{"compound": "rhombohedral hafnium monohydride", "space_group": "#160", "method": "r2SCAN", "heat of formation [eV per atom]": -0.39}